ωB97M-V//ωB97X-D3(BJ) gives the gas-phase protolysis Pt(MeCp)(CH3)2F + HF → Pt(MeCp)(CH3)F2 + CH4 (remark: this method missed its lab check on transition metals' reaction enthalpies) a ΔrH(298 K) of 23.5 kJ/mol, a reaction Gibbs free energy (T = 100 °C, p = 1 bar) of 24.0 kJ/mol, a reaction Gibbs free energy (T = 200 °C, p = 1 bar) of 24.4 kJ/mol, a reaction Gibbs free energy (T = 300 °C, p = 1 bar) of 25.1 kJ/mol and a reaction Gibbs free energy (T = 400 °C, p = 1 bar) of 25.9 kJ/mol. harmonic transition-state theory on RPBE//rev-vdW-DF2 gives the reaction Ir(CH2CHCHCH2)(Cp)* + O* → Ir(CH2CHCCH2)(Cp)* + OH* on Ir(211) precovered with 7.7 O per nm² (lateral cell area: 1.82 nm²) (remark: may be too fast, as any rise to the separated fragments isn't counted) a 200 °C forward rate constant per site at unit coverages, log10(k/s⁻¹) of 0.6, a 300 °C forward rate constant per site at unit coverages, log10(k/s⁻¹) of 2.8 and a 400 °C forward rate constant per site at unit coverages, log10(k/s⁻¹) of 4.4. r²SCAN+rVV10 gives the reaction Si-O + HCl → Si-Cl + H-O of one molecule with one Si-O bond in Si4O5N2 glass (local environment of one bond selected as typical: 1.62 Å long, 3 O and 1 N on the attacked Si, 2 Si on the outgoing O, whose other bond lies at 124° to it, in the pre-reaction complex) (remark: a learned potential made the glass) a distance between the attacked Si and the leaving O of 1.60 Å, a Si–Cl_mol distance at the attacked Si of 3.38 Å, a distance between the Cl of the molecule and the transferred H of 1.36 Å and a r(leaving O···transferred H) of 3.75 Å. r2SCAN meta-GGA predicts that an O atom (neighbours Ga at 1.92 Å (which has 4 O), Ga at 1.99 Å (5 O), In at 2.29 Å (5 O), In at 2.49 Å (5 O); 2.53 Å from the defect) at an O vacancy (charge +2; the missing O was bonded to 2 In and 2 Ga; nearest metals Ga at 2.1 Å, In at 2.3 Å, Ga at 2.4 Å, In at 2.7 Å and Ga at 3.3 Å) in amorphous In-Ga-Zn oxide (In:Ga:Zn = 2:3:1) (remark: not checked against measurements; a learned potential made the glass; without the cell's charged background, about 0.2 eV higher per unit of positive charge; with the core hole its sign may differ) has an initial-state contribution to the O 1s binding energy shift from the average over O atoms in the defect-free film of 1.02 eV and an initial-state ΔBE(O 1s) vs. the same atom without the defect of 0.72 eV.